DFT results

[r2SCAN] CaRuBN (P4/nmm): lattice constant a = 3.587 Å, lattice constant c = 8.028 Å
[LDA] CrSnO2 (chromium tin oxide) (R-3m), S(O), 1 in 14 (remark: doubtful: it includes the strain energy of another functional's geometry): substitution energy = 3.23 eV
[HSE06] ordered Ba2SiSe0.5S3.5 (P1): calculated band gap = 3.86 eV
[r2SCAN] Y2Sc4O9 (yttrium scandium oxide) (Cm): calculated widest gap near the Fermi level = 4.144 eV, calculated gap between filled and empty levels = 4.144 eV
[PBEsol] Hf2ZnC, (10-10) film, about 8 Å thick (on the ordered crystal's own axes), with Pb for the outermost Zn (remark: doubtful): density of states within about 0.2 eV of the Fermi level = 0.525 states/eV per atom
[rigid-ion Morse (force field)] Sr2ZrSnO6 (P21/c): lowest optical phonon at the zone centre (negative if imaginary) = 82.96 cm⁻¹
[rVV10] gallium(II) sulfide (GaS) (R-3m), Co(Ga), 1 in 14: substitution energy = 1.58 eV
[BLYP] ordered SrZn2In0.5Al1.5 (C222), Ga(Zn) (site 2 of 3), 1 in 12 (remark: doubtful: it includes the strain energy of another functional's geometry): substitution energy = -0.14 eV
[PBEsol] FeAl5 intermetallic (I4/mcm), In(Al) (2-fold site), 1 in 40: substitution energy = 0.93 eV
[HSE06] Ge2Si5C5 (P3m1), neutral Si(i), 48-atom cell: density of states within about 0.4 eV of the Fermi level = 0.073 states/eV per atom
[AM05] CsCl-type iron monosilicide, Pb(Si), 1 in 16 (remark: doubtful: the average over energy may be far from the value at the Fermi level itself, and can even change the other way): density of states within about 0.4 eV of the Fermi level = 0.549 states/eV per atom
[HSE06] Pt5Se3S (P1) (remark: doubtful: it includes the strain energy of another functional's geometry): energy of formation = -0.44 eV per atom
[LDA] Rb2LiRhH6 (rubidium lithium rhodium hydride) (P-3m1) (remark: without LO-TO splitting): top optical phonon = 1862 cm⁻¹
[HSE06] Sr2CdSb2 (Cmc21), (110) surface, 9.1 Å film: ionization potential = 3.41 eV
[SOGGA] AgCu2MnSe4 (silver copper manganese selenide) (I-42m) (remark: doubtful: it includes the strain energy of another functional's geometry): energy of formation = -0.11 eV per atom
[r2SCAN+SOC] Mg2Au3Ag4 (C2/m): volume = 17.3 Å³ per atom